Computed values

formula	space group	case	method	remark	result
Hf–O bond cleavage of the Hf(OH)₃–OZr(OH)₃ cluster (a doped/mixed HfO₂ model) by H₂O₂ in water, O–O bond retained	-	3 additional explicit waters, etchant concentration 1 mol/L, via initial coordination of the entering group to the metal	LC-ωPBE-D3(BJ)/SMD//B3LYP-D4	this method missed its lab check; includes the metal's uptake of water; the metal may hold too few waters; forms with a further bridge, which can be much lower, were left out	G(reactant complex) − G(separated reactants) at 25 °C -73.4 kJ mol⁻¹; free energy of the Hf–O bond-forming transition state TS1 relative to the isolated reactants at 25 °C -54.8 kJ mol⁻¹; free energy of intermediate 1 (bond not yet cleaved, new ligand other than water bound to the metal) at 25 °C with respect to the separated reactants -86.1 kJ mol⁻¹; G(INT2) − G(separated reactants) at 25 °C (bond intact, new non-aqua ligand on the metal) -105.1 kJ mol⁻¹; Gibbs free energy of the third intermediate (bond intact, new non-water ligand on the metal) relative to the separated reactants at 25 °C -103.2 kJ mol⁻¹
(505̄1) twin boundary of TaN with the WC structure	-	-	LAK + Landauer transport	the same calculation in r2SCAN missed its lab check on pure metals' clean boundaries; a lower structure may exist; sensitive to the cell, as the crystal has few channels	specific resistance (resistance × area) 94.4 fΩ m²; average reflection probability R 73.0 %; Landauer conductance divided by cross-sectional area 0.007725 ×10¹⁵ S/m²
hexagonal lanthanum oxide	P3̄m1	germanium substitutional on lanthanum (Ge_La), total magnetization (μB): 1 for q = -2, 0 for q = -3	DD-r2SCAN	one charge is never the lowest (negative U); it has rearranged away from the named sites	(−2/−3) charge transition level above the VBM 4.71 eV; (−2/−3) charge transition level below the CBM 1.32 eV
cubic boron phosphide	-	platinum substitutional on boron (Pt_B)	r2SCAN with HSE06 band edges	-	zero-phonon energy for electron capture at a centre of charge +1 1.08 eV; structural relaxation energy after a defect of charge +1 captures an electron 0.12 eV; mean phonon energy ħω for electron capture at q = +1 60 meV; lower-bound Huang-Rhys factor for capture of an electron by the defect with charge +1 2.0; classical nonradiative multiphonon (NMP) barrier for electron capture in charge state +1 1.87 eV; emission FWHM at 300 K for electron capture in charge state +1 0.22 eV
monoclinic hafnium oxide	-	rhodium interstitial (Rhᵢ), charge +2, spin 1/2, about Ci symmetry, nucleus: O with 3 Hf at 2.04 to 2.12 Å, 4.99 Å from the atom with the most spin, mean of 2 alike	HSE06 hybrid DFT	-	¹⁷O A_iso -0.93 MHz; anisotropic part b of the ¹⁷O hyperfine interaction (A∥ = a_iso + 2b) -0.59 MHz; nuclear quadrupole coupling constant of ¹⁷O -0.79 MHz; asymmetry parameter of the electric-field-gradient (EFG) tensor 0.82; integrated spin magnetization in the atom's Voronoi volume 0.003 electrons; spin-up minus spin-down p occupation in the atom's PAW sphere 0.002 electrons
4-layer WS₂ film with an AbA/BcB/AbA/BaB stacking sequence	-	site order: bottom to top, uppercase = anion	optB86b-vdW	not checked against measurements; this method probably binds layers somewhat too strongly	binding energy per interface between layers 25.16 meV/Å²
hafnon (hafnium silicate)	-	cobalt substitutional on hafnium (Co_Hf), charge +1, spin 3, about C1 symmetry, nucleus: Si with 4 O at 1.59 to 1.67 Å, 3.34 Å from the atom with the most spin	PBEsol on HSE06 geometries	a lower, rearranged state exists; the ground state is unsure	integrated spin magnetization in the atom's Voronoi volume -0.005 electrons
molybdenum phosphide	P6̄m2	gallium interstitial migration	r2SCAN meta-GGA	not checked against measurements	migration barrier within the (001) plane 0.93 eV; 3D migration barrier 1.08 eV; solution energy at the highest saddle point, relative to bulk Ga 6.36 eV
pristine bixbyite-type In₂O₃(111)	-	surface In atom (bonded to 5 O, and to N of the adsorbate; 1.2 Å below the adsorbate-free surface's top heavy atom) beside intact adsorbed pyridine, θ = 0.56 nm⁻²	r2SCAN ΔSCF on r2SCAN+rVV10 geometries	its calibration, in a metal, may not carry over	In 3d5/2 binding energy (referenced to the vacuum level of the adsorbate-free surface, calibrated to one measured line) 449.59 eV
(101) surface of α-cristobalite SiO₂ with a single-silanol density of 4.9 nm⁻²	-	Si atom (in ClH3NSi; bonded to H, N and Cl, and to O of the surface) of the adsorbed product of the step O-SiHCl2* + NH3 → O-SiHCl(NH2)* + HCl (earlier: SiHCl3 binds at O-H and loses Cl as HCl), θ = 0.61 nm⁻²	r2SCAN ΔSCF on r2SCAN+rVV10 geometries	not checked against measurements; the product may have lower forms	Si 2p3/2 core-electron binding energy shift (ΔCEBE) from Si attached to H and 3 Cl in gaseous SiHCl₃ -1.09 eV; initial-state effect on the silicon 2p3/2 binding-energy shift with respect to Si bound to H and 3 Cl in gas-phase SiHCl₃ -0.74 eV; final-state (screening) contribution to the Si 2p3/2 binding-energy shift relative to Si bonded to H and 3 Cl in gaseous SiHCl₃ -0.35 eV
polar Pca2₁ ZrO₂ containing Er on 6.25% of cation sites together with compensating O-site vacancies on 1.56% of O sites	-	(001)-oriented film at +2% epitaxial strain, biaxial, one Zr₃₀Er₂O₆₃ special quasirandom structure, uniform switching in which polar layers become spacers and vice versa	DFT-LDA	not checked against measurements; probably an upper bound	ΔEsw (switching barrier) 20.0 meV per formula unit
C₂H₄ on hydroxylated bixbyite Y₂O₃(111) with 3.1 bridging OH per nm²	-	adsorbed as the whole molecule, 0.52 per square nanometre	ωB97M-V//r2SCAN+rVV10	not checked against measurements	energy of adsorption, negative when adsorption is favorable -0.50 eV